Computed values

1. CdZnSe2 (R3m), hole transport: HSE06 + spin-orbit coupling highest power factor over relaxation time (with a coefficient of at least 100 microvolt per K, 300 K) 5.3 ×10¹⁰ W/(m K² s)
2. MgHg3S4 (P-43m): r2SCAN + spin-orbit coupling (remark: The undoped crystal's own electrons and holes change the coefficient by 10 μV/K or more up to 10¹⁹ per cm³ at 900 K, and the second set's often at heavier doping and lower temperature too. Those values hang on the gap, and on giving electrons and holes the same relaxation time. r2SCAN usually makes a gap too narrow. HSE06 gives these bands a gap of 1.36 eV) undoped conductivity over relaxation time (600 K) 0.0036 ×10¹⁸ per Ω m s, undoped conductivity over relaxation time (900 K) 0.078 ×10¹⁸ per Ω m s
3. LuY15O24 (C2): r²SCAN highest polar longitudinal frequency 621 cm-1
4. strontium metavanadate (SrV2O6) (Pnma): r²SCAN rms displacement at 298 K (O, a) 0.090 Å, rms displacement at 298 K (O, b) 0.090 Å, rms displacement at 298 K (O, c) 0.102 Å
5. Cu2SiS3 (Imm2): r²SCAN largest shear thickness coupling k2 0.6 %, largest clamped film e31f 0.24 C/m², largest harvesting figure 0.7 GPa
6. BiScTeO6 (P-31c): r²SCAN strongest infrared line 377 cm-1, strongest infrared line's intensity 2342 km/mol, total infrared intensity 9771 km/mol, highest polar longitudinal frequency 713 cm-1
7. C8H8CuN6O4 (P21/c), C 1s core level, reference: graphite, in space group 194: r²SCAN binding energy from the valence band top 286.15 eV, binding energy shift 1.75 eV, initial state part of the shift 0.68 eV, screening part of the shift 1.07 eV
8. AuGeP (C2), at a temperature of 300 K: r²SCAN median free path (heat carriers) 190 nm, median speed (heat carriers) 2.1 km/s, median lifetime (heat carriers) 77 ps
9. antifluorite dilithium telluride: HSE electronic permittivity 4.62, refractive index 2.15, birefringence 0.000, reflectance below the gap 0.133, electronic polarisability 9.01 Å³ per formula unit
10. Ca3CuIrO6 (C2/c), at a temperature of 300 K: r²SCAN frequency below which heat is carried in 100 nm grains (50%) 71 cm-1, frequency below which heat is carried in 100 nm grains (90%) 255 cm-1
11. tungsten diphosphide (WP2) (C2/m): r²SCAN phonon energy below which half of the resistivity at 77 K lies 18 meV
12. Sr2ZnS3 (Pnma), hole transport: r2SCAN + spin-orbit coupling highest power factor over relaxation time (300 K) 8.4 ×10¹⁰ W/(m K² s), highest power factor over relaxation time (600 K) 14 ×10¹⁰ W/(m K² s), highest power factor over relaxation time (900 K) 19 ×10¹⁰ W/(m K² s)
13. Ba2Y2O5 (C2/m), at a temperature of 300 K: r²SCAN cubic forces at classical thermal displacements percent of harmonic 14, four phonon percent of heat carrying phonons scattering 6, tunnelling percent of conductivity 7
14. ZnMnCr2O6 (R3): r2SCAN+U vibrational free energy (50 K) 75 meV/atom, vibrational free energy (100 K) 74 meV/atom, vibrational free energy (200 K) 69 meV/atom, vibrational free energy (298 K) 57 meV/atom, vibrational free energy (600 K) -15 meV/atom, vibrational free energy (1000 K) -164 meV/atom
15. SrZn2 (Imma): r²SCAN superconducting temperature at other mu star (0.10) 1.3 K, superconducting temperature at other mu star (0.16) 0.39 K
16. Ca3Mn(SO4)2(OH)6·3H2O (P63/mmc): r2SCAN+U and HSE06 electronic permittivity 2.63, ionic permittivity 3.59, refractive index 1.62, birefringence 0.025, reflectance below the gap 0.056, electronic polarisability 28.3 Å³ per formula unit; vs experimental value: Ca3Mn(SO4)2(OH)6(H2O)3 (despujolsite, P-62c): refractive index = 1.656 (single crystal, at 589 nm, in the basal plane)
17. manganite (manganese(III) oxide hydroxide), at a temperature of 300 K: r2SCAN+U cubic forces at classical thermal displacements percent of harmonic 17, four phonon percent of heat carrying phonons scattering 7, tunnelling percent of conductivity 2
18. Al2(PO4)(OH)3 (C2/m): r²SCAN (remark: has imaginary modes) most imaginary phonon frequency -47 cm-1, highest phonon frequency 3729 cm-1, highest longitudinal phonon frequency at gamma 3729 cm-1
19. CrB-type vanadium monoboride: r²SCAN (remark: without LO-TO splitting) highest zone-center phonon frequency 791 cm-1
20. BaAgAuSiTe4 (C2): r2SCAN and r2SCAN+rVV10 electronic permittivity 10.1, ionic permittivity 6.81, refractive index 3.18, birefringence 0.346, reflectance below the gap 0.273, electronic polarisability 46.0 Å³ per formula unit
21. CuCrHfS4 (Cm), at a temperature of 300 K: r²SCAN frequency below which heat is carried in 100 nm grains (50%) 47 cm-1, frequency below which heat is carried in 100 nm grains (90%) 145 cm-1
22. Ba2La2Mn4O11 (Cmmm): r2SCAN+U volume 12.9 Å³/atom
23. dolomite-type SrSn(BO3)2: r²SCAN mean linear thermal expansion (100 K) 1.6 ppm/K, mean linear thermal expansion (200 K) 3.4 ppm/K, mean linear thermal expansion (300 K) 4.5 ppm/K, mean linear thermal expansion (400 K) 5.1 ppm/K, mean linear thermal expansion (500 K) 5.5 ppm/K, mean linear thermal expansion (700 K) 5.9 ppm/K
24. CsNa2BO3 (Pmmn), hole transport: r2SCAN + spin-orbit coupling highest power factor over relaxation time (300 K) 19 ×10¹⁰ W/(m K² s), highest power factor over relaxation time (600 K) 30 ×10¹⁰ W/(m K² s), highest power factor over relaxation time (900 K) 30 ×10¹⁰ W/(m K² s)